{"formula": "(0001) surface of fluorinated α-Al2O3, 10.2 F atoms/nm²", "case": "ligand transfer F* + BCl3 → Cl* + BFCl2, which hands Cl to a top Al atom (originally bonded to 2 O and 2 F), 1.37 nm² cell", "xc": "rev-vdW-DF2//r²SCAN+rVV10", "remark": "not checked against measurements; the starting site has a lower form", "energy of the most strongly bound state found (relative to the separated reactants) [eV]": -0.69, "reaction energy (from the most strongly bound state found to the separated products) [eV]": 0.34}
{"formula": "fluorinated (-111) surface of monoclinic HfO2 with 18.3 F atoms per nm²", "case": "ligand transfer F* + NbCl5 → Cl* + NbFCl4, which hands Cl to a top Hf atom (originally bonded to 5 F and 3 O), 1.31 nm² cell", "xc": "r²SCAN+rVV10", "remark": "not checked against measurements; the starting site has a lower form; the surface is metastable, as it has a lower form", "energy of the most strongly bound state found (relative to the separated reactants) [eV]": -1.11}
{"formula": "AlOF in amorphous form", "case": "ligand transfer F* + Zn(CH3)2 → CH3* + ZnF(CH3), which hands CH3 to a top Al atom (originally bonded to 4 F and 2 O), 1.39 nm² cell", "xc": "RPBE//r²SCAN+rVV10", "remark": "not checked against measurements; one site of one small amorphous model; the starting site has a lower form", "energy of the most strongly bound state found (relative to the separated reactants) [eV]": 0.31, "reaction energy (from the most strongly bound state found to the separated products) [eV]": 1.08}
{"formula": "ZnF2(110) with one added ZnF2 unit", "case": "ligand transfer F* + Hhfac → hfac* + HF, which hands hfac to the added Zn atom (originally bonded to 5 F), 1.65 nm² cell", "xc": "r²SCAN+rVV10", "remark": "not checked against measurements", "energy of the most strongly bound state found (relative to the separated reactants) [eV]": -2.13, "reaction energy (from the most strongly bound state found to the separated products) [eV]": 1.16}
{"formula": "α-AlF3(01-12) with one extra AlF3 formula unit", "case": "ligand transfer F* + Zn(CH3)2 → CH3* + ZnF(CH3), which hands CH3 to the added Al atom (originally bonded to 5 F), 1.92 nm² cell", "xc": "ωB97M-V//r²SCAN+rVV10", "remark": "not checked against measurements", "energy of the most strongly bound state found (relative to the separated reactants) [eV]": -1.77, "reaction energy (from the most strongly bound state found to the separated products) [eV]": 2.42}
{"formula": "HfF4 (100) with one HfF4 unit added", "case": "ligand transfer F* + HCl → Cl* + HF, which hands Cl to the added Hf atom (originally bonded to 6 F), 1.52 nm² cell", "xc": "ωB97M-V//r²SCAN+rVV10", "remark": "not checked against measurements", "energy of the most strongly bound state found (relative to the separated reactants) [eV]": -0.67, "reaction energy (from the most strongly bound state found to the separated products) [eV]": 0.92}
{"formula": "ScF3(100), fivefold site", "case": "ligand transfer F* + Hacac → acac* + HF, which hands acac to a top Sc atom (originally bonded to 5 F), 1.62 nm² cell", "xc": "ωB97M-V//r²SCAN+rVV10", "remark": "not checked against measurements", "energy of the most strongly bound state found (relative to the separated reactants) [eV]": -2.33, "reaction energy (from the most strongly bound state found to the separated products) [eV]": 1.35}